Relaxed structures from a DFT study of interstitial O at the 1/2⟨111⟩ 71° mixed dislocation in Nb (Im-3m)

They can include metastable forms and reference structures, such as a clean host or a free molecule. Learned potentials proposed many of the starting structures, and made any amorphous part.

The defect in the dipole's cell (Nb414O), relaxed in PBEsol with the first 222 atoms held:
415
Lattice="30.7444 0 -0.4724 1.2565 27.8429 0.4441 0 0 8.5031" pbc="T T T"
Nb 30.589 0.987 -0.059
Nb 22.319 5.407 -0.131
Nb 30.457 5.461 -0.126
Nb 26.357 7.661 -0.135
Nb 18.396 7.866 -0.108
Nb 30.254 10.107 -0.138
Nb 14.752 10.514 -0.018
Nb 10.872 8.431 0.123
Nb 10.966 13.136 0.099
Nb 7.105 10.689 0.186
Nb 3.264 12.769 0.234
Nb 3.557 7.941 0.307
Nb 3.998 3.44 0.402
Nb 8.165 5.905 0.442
Nb 8.289 1.437 0.559
Nb 12.51 3.631 0.707
Nb 29.146 3.159 0.826
Nb 25.023 5.361 0.81
Nb 16.885 5.607 0.83
Nb 29.027 7.71 0.813
Nb 21.031 7.76 0.818
Nb 17.26 10.335 0.872
Nb 13.279 8.176 0.956
Nb 13.538 13.018 1
Nb 9.66 15.501 1.049
Nb 9.613 20.188 1.047
Nb 5.512 22.385 1.038
Nb 9.574 24.763 1.041
Nb 5.377 26.858 0.972
Nb 9.675 10.825 1.059
Nb 5.803 12.966 1.114
Nb 5.719 17.738 1.05
Nb 13.706 26.983 1.07
Nb 6.088 8.137 1.176
Nb 2.453 5.571 1.292
Nb 2.082 10.26 1.252
Nb 2.664 1.147 1.396
Nb 6.842 3.615 1.421
Nb 11.069 1.441 1.576
Nb 15.344 3.463 1.724
Nb 11.181 5.919 1.677
Nb 27.733 5.382 1.756
Nb 19.61 5.498 1.765
Nb 23.688 7.681 1.753
Nb 15.797 7.991 1.822
Nb 27.645 10.01 1.756
Nb 19.812 10.186 1.781
Nb 12.248 10.722 1.935
Nb 8.502 8.416 1.996
Nb 8.373 13.119 2.012
Nb 4.503 15.269 2.04
Nb 12.254 15.465 1.982
Nb 8.328 17.838 1.99
Nb 4.289 20.036 1.993
Nb 12.283 20.17 1.993
Nb 8.236 22.465 1.99
Nb 4.041 24.561 1.959
Nb 12.312 24.758 1.993
Nb 8.168 26.983 1.956
Nb 4.601 10.456 2.142
Nb 0.938 7.81 2.226
Nb 0.727 12.575 2.179
Nb 1.182 3.284 2.259
Nb 5.244 5.707 2.257
Nb 5.489 1.309 2.388
Nb 9.678 3.696 2.482
Nb 13.861 1.32 2.578
Nb 22.319 5.407 2.704
Nb 30.457 5.461 2.708
Nb 14.103 5.736 2.703
Nb 26.357 7.661 2.7
Nb 18.396 7.866 2.727
Nb 30.254 10.107 2.697
Nb 30.589 0.987 2.775
Nb 14.752 10.515 2.816
Nb 10.966 13.136 2.933
Nb 10.952 17.855 2.938
Nb 6.943 20.136 2.934
Nb 10.946 22.489 2.937
Nb 6.821 24.687 2.921
Nb 10.939 27.037 2.932
Nb 10.872 8.432 2.958
Nb 7.105 10.689 3.02
Nb 7.068 15.429 2.952
Nb 3.557 7.941 3.141
Nb 3.264 12.769 3.068
Nb 3.998 3.44 3.236
Nb 8.165 5.905 3.276
Nb 8.289 1.437 3.393
Nb 12.509 3.631 3.541
Nb 25.023 5.361 3.644
Nb 29.027 7.71 3.647
Nb 29.146 3.159 3.66
Nb 16.885 5.607 3.665
Nb 21.031 7.76 3.652
Nb 17.26 10.335 3.706
Nb 13.28 8.177 3.79
Nb 13.538 13.018 3.834
Nb 5.377 26.858 3.806
Nb 9.676 10.825 3.894
Nb 5.803 12.967 3.948
Nb 9.66 15.501 3.884
Nb 5.718 17.738 3.884
Nb 9.613 20.188 3.881
Nb 5.512 22.385 3.873
Nb 9.574 24.763 3.875
Nb 13.706 26.983 3.904
Nb 6.088 8.137 4.011
Nb 2.453 5.571 4.126
Nb 2.081 10.26 4.086
Nb 2.664 1.147 4.23
Nb 6.842 3.615 4.256
Nb 11.069 1.441 4.411
Nb 11.181 5.919 4.512
Nb 15.344 3.463 4.558
Nb 27.733 5.382 4.591
Nb 19.61 5.498 4.599
Nb 23.688 7.681 4.587
Nb 27.644 10.01 4.591
Nb 19.812 10.186 4.616
Nb 15.797 7.991 4.657
Nb 8.502 8.416 4.83
Nb 12.248 10.722 4.769
Nb 8.373 13.119 4.846
Nb 12.254 15.465 4.816
Nb 8.328 17.838 4.824
Nb 4.289 20.036 4.827
Nb 12.283 20.17 4.828
Nb 8.236 22.465 4.825
Nb 4.041 24.561 4.794
Nb 12.312 24.758 4.828
Nb 8.168 26.983 4.79
Nb 4.503 15.27 4.874
Nb 4.601 10.456 4.977
Nb 0.727 12.575 5.013
Nb 1.182 3.284 5.094
Nb 5.244 5.707 5.091
Nb 0.938 7.81 5.06
Nb 5.489 1.309 5.222
Nb 9.678 3.696 5.316
Nb 13.861 1.319 5.412
Nb 22.319 5.407 5.538
Nb 30.457 5.461 5.543
Nb 14.103 5.736 5.537
Nb 26.357 7.661 5.534
Nb 30.254 10.107 5.531
Nb 30.589 0.987 5.609
Nb 18.396 7.866 5.561
Nb 14.752 10.514 5.65
Nb 10.872 8.432 5.792
Nb 10.966 13.136 5.768
Nb 7.069 15.429 5.786
Nb 10.952 17.856 5.772
Nb 6.943 20.136 5.768
Nb 10.947 22.489 5.772
Nb 6.821 24.687 5.755
Nb 10.939 27.037 5.767
Nb 7.105 10.689 5.855
Nb 3.264 12.769 5.902
Nb 3.557 7.941 5.976
Nb 3.998 3.44 6.071
Nb 8.165 5.905 6.11
Nb 8.289 1.437 6.228
Nb 12.51 3.63 6.376
Nb 29.146 3.159 6.495
Nb 25.023 5.361 6.478
Nb 16.885 5.607 6.499
Nb 29.027 7.71 6.481
Nb 21.031 7.76 6.487
Nb 17.26 10.335 6.54
Nb 13.28 8.177 6.625
Nb 5.377 26.858 6.64
Nb 9.676 10.825 6.728
Nb 13.538 13.018 6.668
Nb 9.66 15.502 6.718
Nb 5.719 17.738 6.718
Nb 9.613 20.188 6.715
Nb 5.512 22.385 6.707
Nb 9.574 24.763 6.71
Nb 13.706 26.983 6.739
Nb 6.088 8.137 6.845
Nb 5.803 12.967 6.783
Nb 2.082 10.26 6.921
Nb 2.453 5.571 6.96
Nb 2.664 1.147 7.064
Nb 6.842 3.615 7.09
Nb 11.069 1.441 7.245
Nb 11.181 5.919 7.346
Nb 15.344 3.463 7.393
Nb 27.733 5.382 7.425
Nb 19.61 5.498 7.433
Nb 23.687 7.681 7.422
Nb 27.644 10.01 7.425
Nb 19.812 10.186 7.45
Nb 15.797 7.991 7.491
Nb 12.248 10.722 7.603
Nb 4.041 24.561 7.628
Nb 8.168 26.983 7.624
Nb 8.502 8.416 7.665
Nb 8.373 13.119 7.68
Nb 4.503 15.27 7.708
Nb 12.254 15.465 7.651
Nb 8.328 17.838 7.658
Nb 4.289 20.036 7.662
Nb 12.283 20.17 7.662
Nb 8.236 22.465 7.659
Nb 12.312 24.758 7.662
Nb 4.601 10.456 7.811
Nb 0.727 12.575 7.847
Nb 1.182 3.284 7.928
Nb 5.244 5.707 7.926
Nb 0.938 7.81 7.894
Nb 5.489 1.31 8.056
Nb 13.861 1.32 8.246
Nb 9.678 3.696 8.15
Nb 14.103 5.736 8.371
Nb 7.068 15.429 8.62
Nb 10.952 17.855 8.606
Nb 6.943 20.136 8.602
Nb 10.947 22.489 8.606
Nb 6.821 24.687 8.589
Nb 10.939 27.037 8.601
Nb 30.178 14.879 -0.202
Nb 22.264 0.878 -0.149
Nb 26.396 3.088 -0.126
Nb 18.148 3.309 -0.139
Nb 22.403 10.061 -0.133
Nb 26.319 12.34 -0.14
Nb 18.6 12.673 -0.065
Nb 18.71 17.523 0.017
Nb 14.825 15.342 0.061
Nb 23.454 24.252 0.245
Nb 19.292 26.702 0.189
Nb 27.684 26.425 0.374
Nb 27.85 21.965 0.515
Nb 16.673 1.16 0.729
Nb 28.879 17.157 0.727
Nb 25.031 0.819 0.825
Nb 20.916 3.181 0.81
Nb 25.021 9.992 0.807
Nb 28.908 12.416 0.795
Nb 21.145 12.508 0.835
Nb 25.014 14.705 0.803
Nb 25.133 19.381 0.823
Nb 21.224 17.339 0.89
Nb 17.369 15.177 0.953
Nb 13.568 17.789 1.038
Nb 17.581 19.993 1.001
Nb 13.652 22.445 1.043
Nb 1.227 24.41 0.989
Nb 1.671 19.907 1.082
Nb 21.861 22.138 1.057
Nb 17.815 24.552 1.055
Nb 1.968 15.075 1.15
Nb 22.105 26.552 1.188
Nb 26.296 24.169 1.305
Nb 30.483 26.543 1.37
Nb 30.728 22.146 1.5
Nb 31.378 17.392 1.604
Nb 19.482 1.003 1.709
Nb 27.606 14.724 1.73
Nb 27.801 0.868 1.798
Nb 23.66 3.097 1.758
Nb 23.72 12.38 1.754
Nb 19.896 14.999 1.837
Nb 23.728 17.121 1.78
Nb 27.488 19.436 1.756
Nb 16.073 12.847 1.881
Nb 20.183 19.858 1.88
Nb 16.16 17.667 1.954
Nb 16.358 22.359 1.978
Nb 20.619 24.407 2.041
Nb 16.483 26.861 2.048
Nb 24.798 21.934 2.127
Nb 24.896 26.421 2.194
Nb 29.133 24.245 2.351
Nb 30.177 14.879 2.632
Nb 29.887 19.717 2.58
Nb 22.265 0.877 2.688
Nb 26.397 3.088 2.709
Nb 18.148 3.309 2.694
Nb 22.402 10.06 2.701
Nb 26.315 12.343 2.694
Nb 22.43 14.813 2.716
Nb 26.309 17.015 2.677
Nb 22.692 19.656 2.745
Nb 18.597 12.669 2.767
Nb 18.699 17.509 2.842
Nb 2.559 26.699 2.826
Nb 14.824 15.339 2.894
Nb 14.937 20.095 2.921
Nb 2.77 22.274 2.93
Nb 19.08 22.252 2.899
Nb 15.052 24.678 2.937
Nb 3.149 17.585 2.966
Nb 19.288 26.704 3.023
Nb 23.452 24.219 3.068
Nb 27.678 26.413 3.206
Nb 27.782 21.95 3.339
Nb 16.674 1.159 3.566
Nb 20.916 3.18 3.645
Nb 25.02 9.991 3.641
Nb 28.906 12.416 3.628
Nb 25 14.699 3.636
Nb 28.879 17.156 3.558
Nb 25.111 19.391 3.627
Nb 25.032 0.815 3.66
Nb 21.14 12.5 3.668
Nb 21.199 17.306 3.718
Nb 17.363 15.171 3.789
Nb 17.565 19.982 3.833
Nb 1.227 24.408 3.826
Nb 13.567 17.789 3.871
Nb 1.674 19.906 3.916
Nb 21.829 22.105 3.86
Nb 13.649 22.445 3.877
Nb 17.814 24.553 3.892
Nb 1.969 15.075 3.984
Nb 22.101 26.538 4.015
Nb 26.281 24.152 4.124
Nb 30.477 26.538 4.203
Nb 30.725 22.142 4.336
Nb 31.377 17.392 4.437
Nb 19.48 1.001 4.542
Nb 27.799 0.865 4.63
Nb 23.659 3.094 4.592
Nb 23.716 12.375 4.591
Nb 27.609 14.724 4.564
Nb 23.733 17.065 4.602
Nb 27.474 19.422 4.598
Nb 16.07 12.846 4.716
Nb 19.885 14.985 4.671
Nb 20.117 19.847 4.709
Nb 16.153 17.666 4.79
Nb 16.351 22.36 4.811
Nb 24.698 21.917 4.947
Nb 20.62 24.384 4.882
Nb 16.484 26.86 4.881
Nb 24.893 26.415 5.021
Nb 29.127 24.231 5.18
Nb 29.886 19.71 5.409
Nb 22.262 0.875 5.521
Nb 26.396 3.086 5.542
Nb 18.149 3.309 5.528
Nb 22.402 10.059 5.536
Nb 26.317 12.34 5.528
Nb 30.181 14.878 5.467
Nb 26.323 16.982 5.503
Nb 22.58 19.497 5.463
Nb 18.596 12.672 5.604
Nb 22.429 14.814 5.561
Nb 14.823 15.34 5.729
Nb 18.694 17.509 5.686
Nb 19.06 22.256 5.745
Nb 2.559 26.699 5.661
Nb 3.149 17.585 5.801
Nb 14.935 20.096 5.76
Nb 2.773 22.274 5.765
Nb 15.05 24.677 5.772
Nb 23.445 24.254 5.898
Nb 19.29 26.702 5.856
Nb 27.674 26.41 6.045
Nb 27.827 21.94 6.166
Nb 16.672 1.161 6.399
Nb 28.881 17.154 6.393
Nb 25.028 0.818 6.493
Nb 20.916 3.18 6.479
Nb 25.021 9.991 6.475
Nb 28.91 12.415 6.462
Nb 21.146 12.505 6.505
Nb 25.017 14.689 6.474
Nb 25.096 19.337 6.45
Nb 17.364 15.18 6.624
Nb 21.203 17.301 6.57
Nb 13.566 17.789 6.707
Nb 17.565 19.989 6.678
O 23.646 20.879 6.687
Nb 21.892 22.095 6.7
Nb 13.647 22.446 6.711
Nb 1.23 24.407 6.658
Nb 17.81 24.554 6.725
Nb 1.97 15.075 6.819
Nb 1.674 19.905 6.751
Nb 22.102 26.543 6.853
Nb 26.299 24.157 6.957
Nb 30.481 26.538 7.037
Nb 30.736 22.142 7.167
Nb 31.377 17.393 7.273
Nb 19.48 1.006 7.375
Nb 23.659 3.096 7.426
Nb 23.723 12.377 7.423
Nb 27.614 14.718 7.403
Nb 27.465 19.434 7.423
Nb 27.798 0.864 7.463
Nb 19.895 15.002 7.504
Nb 23.74 17.094 7.454
Nb 16.073 12.85 7.552
Nb 16.155 17.671 7.624
Nb 20.173 19.861 7.564
Nb 16.356 22.359 7.648
Nb 20.609 24.417 7.715
Nb 16.484 26.86 7.715
Nb 24.951 21.997 7.912
Nb 24.896 26.419 7.859
Nb 29.133 24.242 8.011
Nb 29.878 19.713 8.234
Nb 26.316 17.012 8.34
Nb 22.443 14.826 8.394
Nb 22.73 19.69 8.402
Nb 2.56 26.699 8.494
Nb 3.149 17.585 8.636
Nb 14.936 20.095 8.593
Nb 2.773 22.273 8.6
Nb 19.095 22.258 8.567
Nb 15.05 24.678 8.606

The defect in the dipole's cell (Nb414O), relaxed in PBEsol with the first 219 atoms held:
415
Lattice="30.7444 0 -0.4724 1.2565 27.8429 0.4441 0 0 8.5031" pbc="T T T"
Nb 30.457 5.461 -0.126
Nb 26.357 7.661 -0.135
Nb 18.396 7.866 -0.108
Nb 22.403 10.064 -0.128
Nb 30.254 10.107 -0.138
Nb 14.752 10.514 -0.018
Nb 10.872 8.431 0.123
Nb 10.966 13.136 0.099
Nb 7.105 10.689 0.186
Nb 3.264 12.769 0.234
Nb 3.557 7.941 0.307
Nb 3.998 3.44 0.402
Nb 8.165 5.905 0.442
Nb 8.289 1.437 0.559
Nb 12.51 3.631 0.707
Nb 29.146 3.159 0.826
Nb 25.023 5.361 0.81
Nb 16.885 5.607 0.83
Nb 29.027 7.71 0.813
Nb 21.031 7.76 0.818
Nb 25.02 9.994 0.808
Nb 17.26 10.335 0.872
Nb 13.279 8.176 0.956
Nb 13.538 13.018 1
Nb 9.66 15.501 1.049
Nb 9.613 20.188 1.047
Nb 5.512 22.385 1.038
Nb 9.574 24.763 1.041
Nb 5.377 26.858 0.972
Nb 9.675 10.825 1.059
Nb 5.803 12.966 1.114
Nb 5.719 17.738 1.05
Nb 6.088 8.137 1.176
Nb 1.967 15.075 1.151
Nb 2.453 5.571 1.292
Nb 2.082 10.26 1.252
Nb 2.664 1.147 1.396
Nb 6.842 3.615 1.421
Nb 11.069 1.441 1.576
Nb 15.344 3.463 1.724
Nb 11.181 5.919 1.677
Nb 27.733 5.382 1.756
Nb 19.61 5.498 1.765
Nb 23.688 7.681 1.753
Nb 15.797 7.991 1.822
Nb 27.645 10.01 1.756
Nb 19.812 10.186 1.781
Nb 12.248 10.722 1.935
Nb 16.075 12.85 1.887
Nb 8.502 8.416 1.996
Nb 8.373 13.119 2.012
Nb 4.503 15.269 2.04
Nb 12.254 15.465 1.982
Nb 8.328 17.838 1.99
Nb 4.289 20.036 1.993
Nb 8.236 22.465 1.99
Nb 4.041 24.561 1.959
Nb 8.168 26.983 1.956
Nb 4.601 10.456 2.142
Nb 0.938 7.81 2.226
Nb 0.727 12.575 2.179
Nb 1.182 3.284 2.259
Nb 5.244 5.707 2.257
Nb 5.489 1.309 2.388
Nb 9.678 3.696 2.482
Nb 30.457 5.461 2.708
Nb 14.103 5.736 2.703
Nb 26.357 7.661 2.7
Nb 18.396 7.866 2.727
Nb 22.403 10.064 2.706
Nb 30.254 10.107 2.697
Nb 14.752 10.515 2.816
Nb 10.966 13.136 2.933
Nb 10.952 17.855 2.938
Nb 6.943 20.136 2.934
Nb 10.946 22.489 2.937
Nb 6.821 24.687 2.921
Nb 10.939 27.037 2.932
Nb 10.872 8.432 2.958
Nb 7.105 10.689 3.02
Nb 7.068 15.429 2.952
Nb 3.148 17.584 2.966
Nb 3.557 7.941 3.141
Nb 3.264 12.769 3.068
Nb 3.998 3.44 3.236
Nb 8.165 5.905 3.276
Nb 8.289 1.437 3.393
Nb 12.509 3.631 3.541
Nb 25.023 5.361 3.644
Nb 29.027 7.71 3.647
Nb 25.02 9.994 3.643
Nb 29.146 3.159 3.66
Nb 16.885 5.607 3.665
Nb 21.031 7.76 3.652
Nb 17.26 10.335 3.706
Nb 13.28 8.177 3.79
Nb 13.538 13.018 3.834
Nb 5.377 26.858 3.806
Nb 9.676 10.825 3.894
Nb 5.803 12.967 3.948
Nb 9.66 15.501 3.884
Nb 5.718 17.738 3.884
Nb 9.613 20.188 3.881
Nb 5.512 22.385 3.873
Nb 9.574 24.763 3.875
Nb 6.088 8.137 4.011
Nb 1.967 15.075 3.985
Nb 2.453 5.571 4.126
Nb 2.081 10.26 4.086
Nb 2.664 1.147 4.23
Nb 6.842 3.615 4.256
Nb 11.069 1.441 4.411
Nb 11.181 5.919 4.512
Nb 15.344 3.463 4.558
Nb 27.733 5.382 4.591
Nb 19.61 5.498 4.599
Nb 23.688 7.681 4.587
Nb 27.644 10.01 4.591
Nb 19.812 10.186 4.616
Nb 15.797 7.991 4.657
Nb 16.075 12.85 4.722
Nb 8.502 8.416 4.83
Nb 12.248 10.722 4.769
Nb 8.373 13.119 4.846
Nb 12.254 15.465 4.816
Nb 8.328 17.838 4.824
Nb 4.289 20.036 4.827
Nb 8.236 22.465 4.825
Nb 4.041 24.561 4.794
Nb 8.168 26.983 4.79
Nb 4.503 15.27 4.874
Nb 4.601 10.456 4.977
Nb 0.727 12.575 5.013
Nb 1.182 3.284 5.094
Nb 5.244 5.707 5.091
Nb 0.938 7.81 5.06
Nb 5.489 1.309 5.222
Nb 9.678 3.696 5.316
Nb 30.457 5.461 5.543
Nb 14.103 5.736 5.537
Nb 26.357 7.661 5.534
Nb 22.403 10.064 5.54
Nb 30.254 10.107 5.531
Nb 18.396 7.866 5.561
Nb 14.752 10.514 5.65
Nb 10.872 8.432 5.792
Nb 10.966 13.136 5.768
Nb 7.069 15.429 5.786
Nb 3.148 17.584 5.801
Nb 10.952 17.856 5.772
Nb 6.943 20.136 5.768
Nb 10.947 22.489 5.772
Nb 6.821 24.687 5.755
Nb 10.939 27.037 5.767
Nb 7.105 10.689 5.855
Nb 3.264 12.769 5.902
Nb 3.557 7.941 5.976
Nb 3.998 3.44 6.071
Nb 8.165 5.905 6.11
Nb 8.289 1.437 6.228
Nb 12.51 3.63 6.376
Nb 29.146 3.159 6.495
Nb 25.023 5.361 6.478
Nb 16.885 5.607 6.499
Nb 29.027 7.71 6.481
Nb 21.031 7.76 6.487
Nb 25.02 9.994 6.477
Nb 17.26 10.335 6.54
Nb 13.28 8.177 6.625
Nb 5.377 26.858 6.64
Nb 9.676 10.825 6.728
Nb 13.538 13.018 6.668
Nb 9.66 15.502 6.718
Nb 5.719 17.738 6.718
Nb 9.613 20.188 6.715
Nb 5.512 22.385 6.707
Nb 9.574 24.763 6.71
Nb 6.088 8.137 6.845
Nb 5.803 12.967 6.783
Nb 1.967 15.075 6.819
Nb 2.082 10.26 6.921
Nb 2.453 5.571 6.96
Nb 2.664 1.147 7.064
Nb 6.842 3.615 7.09
Nb 11.069 1.441 7.245
Nb 11.181 5.919 7.346
Nb 15.344 3.463 7.393
Nb 27.733 5.382 7.425
Nb 19.61 5.498 7.433
Nb 23.687 7.681 7.422
Nb 27.644 10.01 7.425
Nb 19.812 10.186 7.45
Nb 15.797 7.991 7.491
Nb 12.248 10.722 7.603
Nb 16.075 12.85 7.556
Nb 4.041 24.561 7.628
Nb 8.168 26.983 7.624
Nb 8.502 8.416 7.665
Nb 8.373 13.119 7.68
Nb 4.503 15.27 7.708
Nb 12.254 15.465 7.651
Nb 8.328 17.838 7.658
Nb 4.289 20.036 7.662
Nb 8.236 22.465 7.659
Nb 4.601 10.456 7.811
Nb 0.727 12.575 7.847
Nb 1.182 3.284 7.928
Nb 5.244 5.707 7.926
Nb 0.938 7.81 7.894
Nb 5.489 1.31 8.056
Nb 9.678 3.696 8.15
Nb 14.103 5.736 8.371
Nb 7.068 15.429 8.62
Nb 3.148 17.584 8.635
Nb 10.952 17.855 8.606
Nb 6.943 20.136 8.602
Nb 10.947 22.489 8.606
Nb 6.821 24.687 8.589
Nb 10.939 27.037 8.601
Nb 22.26 0.875 -0.169
Nb 30.174 14.873 -0.202
Nb 30.588 0.986 -0.066
Nb 26.394 3.084 -0.134
Nb 18.149 3.31 -0.143
Nb 22.319 5.41 -0.132
Nb 26.311 12.342 -0.138
Nb 18.602 12.678 -0.052
Nb 22.434 14.837 -0.081
Nb 14.831 15.342 0.068
Nb 18.733 17.529 0.067
Nb 14.93 20.087 0.113
Nb 19.061 22.248 0.131
Nb 23.467 24.238 0.173
Nb 19.295 26.703 0.194
Nb 27.679 26.415 0.323
Nb 27.856 21.951 0.391
Nb 16.673 1.164 0.729
Nb 28.876 17.15 0.714
Nb 25.021 0.811 0.802
Nb 20.916 3.184 0.807
Nb 28.905 12.413 0.794
Nb 25.003 14.701 0.813
Nb 25.137 19.349 0.752
Nb 21.146 12.514 0.851
Nb 17.38 15.184 0.978
Nb 21.248 17.356 0.958
Nb 13.567 17.784 1.046
Nb 1.231 24.406 0.965
Nb 1.684 19.905 1.068
Nb 17.571 19.98 1.051
Nb 21.903 22.123 1.097
Nb 13.644 22.444 1.057
Nb 17.809 24.558 1.079
Nb 13.703 26.986 1.076
Nb 26.312 24.175 1.215
Nb 22.114 26.538 1.182
Nb 30.477 26.538 1.348
Nb 30.741 22.142 1.467
Nb 31.38 17.383 1.598
Nb 19.484 1.01 1.698
Nb 23.659 3.098 1.748
Nb 27.6 14.715 1.734
Nb 27.495 19.446 1.715
Nb 27.795 0.865 1.78
Nb 23.718 12.383 1.764
Nb 23.732 17.114 1.817
Nb 19.904 15.012 1.87
Nb 25.083 21.854 1.887
Nb 16.163 17.664 1.977
Nb 20.187 19.869 1.969
Nb 12.278 20.168 1.998
Nb 16.344 22.353 2.012
Nb 20.602 24.412 2.041
Nb 12.308 24.76 2
Nb 24.892 26.427 2.149
Nb 16.481 26.866 2.052
Nb 29.124 24.239 2.296
Nb 29.911 19.699 2.55
Nb 13.859 1.324 2.578
Nb 30.172 14.873 2.63
Nb 22.262 0.881 2.67
Nb 26.396 3.088 2.7
Nb 18.149 3.313 2.693
Nb 22.321 5.409 2.703
Nb 26.311 12.339 2.697
Nb 26.31 17.006 2.679
Nb 30.589 0.989 2.77
Nb 18.601 12.674 2.782
Nb 22.436 14.836 2.754
Nb 22.751 19.769 2.836
Nb 2.556 26.7 2.818
Nb 14.83 15.34 2.903
Nb 18.724 17.522 2.892
Nb 14.929 20.083 2.945
O 23.272 21.992 2.873
Nb 2.772 22.278 2.92
Nb 19.016 22.248 2.952
Nb 23.424 24.189 3.016
Nb 15.043 24.684 2.956
Nb 19.287 26.713 3.02
Nb 27.669 26.412 3.164
Nb 27.839 21.945 3.262
Nb 28.882 17.142 3.549
Nb 25.024 0.812 3.637
Nb 16.674 1.165 3.562
Nb 20.916 3.186 3.641
Nb 28.905 12.413 3.628
Nb 25.004 14.705 3.65
Nb 25.158 19.354 3.62
Nb 21.144 12.513 3.686
Nb 17.379 15.181 3.812
Nb 21.234 17.355 3.776
Nb 1.219 24.41 3.803
Nb 13.567 17.784 3.88
Nb 1.678 19.905 3.904
Nb 17.556 19.982 3.882
Nb 13.64 22.443 3.89
Nb 17.791 24.558 3.914
Nb 13.701 26.988 3.909
Nb 22.091 26.562 4
Nb 21.591 22.138 4.089
Nb 26.262 24.145 4.052
Nb 30.473 26.539 4.18
Nb 30.714 22.14 4.297
Nb 31.381 17.382 4.432
Nb 19.486 1.008 4.535
Nb 27.52 19.409 4.547
Nb 27.795 0.863 4.614
Nb 23.658 3.095 4.583
Nb 23.716 12.385 4.598
Nb 27.6 14.716 4.565
Nb 23.727 17.136 4.643
Nb 19.904 15.008 4.706
Nb 16.161 17.665 4.81
Nb 20.144 19.836 4.817
Nb 12.277 20.167 4.834
Nb 24.662 21.92 4.809
Nb 16.317 22.355 4.848
Nb 12.304 24.76 4.835
Nb 20.556 24.45 4.913
Nb 16.476 26.864 4.884
Nb 24.875 26.406 4.96
Nb 29.107 24.232 5.128
Nb 13.86 1.323 5.413
Nb 29.91 19.698 5.393
Nb 22.264 0.876 5.502
Nb 26.394 3.083 5.535
Nb 18.15 3.309 5.526
Nb 22.321 5.41 5.537
Nb 26.311 12.342 5.531
Nb 30.173 14.872 5.465
Nb 26.306 17.009 5.514
Nb 30.589 0.986 5.604
Nb 18.601 12.676 5.616
Nb 22.435 14.84 5.588
Nb 14.829 15.34 5.737
Nb 18.723 17.528 5.731
Nb 22.707 19.679 5.66
Nb 2.555 26.697 5.653
Nb 14.922 20.085 5.782
Nb 19.009 22.247 5.814
Nb 2.769 22.278 5.753
Nb 15.031 24.681 5.79
Nb 23.415 24.229 5.861
Nb 19.277 26.707 5.865
Nb 27.661 26.401 5.989
Nb 27.758 21.929 6.08
Nb 16.674 1.164 6.401
Nb 28.879 17.142 6.382
Nb 25.148 19.433 6.427
Nb 25.025 0.81 6.469
Nb 20.916 3.184 6.476
Nb 28.905 12.412 6.463
Nb 21.144 12.512 6.519
Nb 25.003 14.701 6.481
Nb 17.378 15.184 6.646
Nb 21.239 17.348 6.628
Nb 1.223 24.403 6.635
Nb 13.565 17.785 6.715
Nb 1.683 19.906 6.736
Nb 17.551 19.976 6.728
Nb 13.636 22.444 6.729
Nb 13.7 26.986 6.744
Nb 21.819 22.115 6.78
Nb 17.785 24.556 6.762
Nb 22.098 26.542 6.84
Nb 26.265 24.142 6.875
Nb 30.471 26.531 7.011
Nb 30.724 22.139 7.135
Nb 31.378 17.382 7.265
Nb 27.796 0.862 7.447
Nb 19.484 1.003 7.369
Nb 23.659 3.096 7.417
Nb 23.716 12.382 7.432
Nb 27.602 14.719 7.4
Nb 27.508 19.422 7.391
Nb 19.902 15.007 7.539
Nb 23.741 17.124 7.477
Nb 16.163 17.669 7.647
Nb 20.181 19.872 7.644
Nb 12.276 20.167 7.67
Nb 24.788 21.918 7.651
Nb 16.337 22.354 7.678
Nb 20.613 24.387 7.731
Nb 12.304 24.76 7.671
Nb 16.48 26.86 7.721
Nb 24.892 26.408 7.807
Nb 29.129 24.234 7.953
Nb 13.861 1.321 8.247
Nb 29.914 19.692 8.223
Nb 26.312 16.994 8.344
Nb 22.722 19.673 8.466
Nb 2.557 26.698 8.487
Nb 2.777 22.277 8.587
Nb 15.043 24.678 8.626
